DFT results

UPAs (P4/nmm), (100) surface, 7.6 Å film / PBEsol+SOC (remark: doubtful) / net moment 0.23 μB per atom
NbMoCo4 (P-3m1), (10-10) surface, 4.0 Å film / r2SCAN (remark: doubtful) / net moment 0.85 μB per atom
TiMnIrZn(1 1 0) surface (No. 216), d_slab = 8.5 Å / PBEsol / net moment 0.64 μB per atom
MnCu2Al Heusler alloy(1 1 0) surface, d_slab = 8.3 Å / LDA / net moment 0.96 μB per atom
PbMnBr4 (No. 10), nanosheet, 1-layer slab / HLE16 / net moment 0.83 μB per atom
TiMnRuSn(1 1 0) surface (No. 216), d_slab = 8.7 Å / LDA / net moment 0.43 μB per atom
VS2 (Cmce), sheet, 1 layer / mBEEF / net moment 0.33 μB per atom
GdPtSi (I41md), (110) surface, 4.3 Å film / HISS / net moment 2.51 μB per atom
Pt5Ni4(0 0 1) surface (No. 12), d_slab = 15.1 Å / r2SCAN / net moment 0.59 μB per atom
Gd2OS2(0 1 0) surface (No. 14), d_slab = 10.4 Å / HSE06 / net moment 2.80 μB per atom
CrNi5 (P4/mmm), (110) surface, 5.2 Å film / r2SCAN (remark: doubtful) / net moment 0.74 μB per atom
FrCrSe2(11-20) surface (No. 160), d_slab = 7.7 Å / HSE06 / net moment 0.75 μB per atom